First-principles data

monoclinic Ga₂O₃, Li–Ca complex (Liᵢ–Ca(Ga)), charge +1, spin 1/2, on the Ga site with 6 O at a mean 2.00 Å, about C1 symmetry, nucleus: Ga with 4 O at 1.80 to 1.91 Å, 1.91 Å from the atom with the most spin
functional: PBEsol on HSE06 geometries
remark: the isotropic part lacks core polarization
A_iso(⁶⁹Ga): -54.9 MHz
axial hyperfine coupling constant b of ⁶⁹Ga (with A∥ = a + 2b): 1.59 MHz

wurtzite GaN, Be–As complex (Be(Ga)–As(N)), charge 0, spin 1/2, about Cs symmetry, nucleus: Ga with 3 N at 1.92 to 1.93 Å and 1 As at 2.30 Å, 2.3 Å from the atom with the most spin
functional: r2SCAN on HSE06 geometries
remark: the isotropic part lacks core polarization; in a test radical the isotropic part was over 25% off the all-electron value
A_iso(⁶⁹Ga): -39.2 MHz
axial hyperfine coupling constant b of ⁶⁹Ga (with A∥ = a + 2b): 4.55 MHz

zinc-blende AsGa, vacancy–Sn complex (Vac(Ga)–Sn(Ga)), charge -1, spin 1/2, about C1 symmetry, nucleus: Ga with 4 As at 2.45 to 2.48 Å, 2.45 Å from the atom with the most spin
functional: DD-PBE0 on HSE06 geometries
remark: probably depends on the cell's size; sensitive to the k-mesh; the isotropic part lacks core polarization
A_iso(⁶⁹Ga): -28.8 MHz
axial hyperfine coupling constant b of ⁶⁹Ga (with A∥ = a + 2b): 2.63 MHz